First-principles data

- HgTlBi in No. 156: DFT (PBEsol) E_form 0.0 eV per atom